According to SevenNet-l3i5+D3(BJ) (machine-learned potential), C16H10ZnN4O2 (P-1) has a V/N of 9.4 Å³/atom.

According to MACE-MPA-0 (machine-learned potential), In3AsSb2 (P-3m1) (P3m1 order with 17% unlike pairs) (remark: doubtful: a label or description may not fit the structure that was computed) has a heat of formation of -0.01 eV per atom.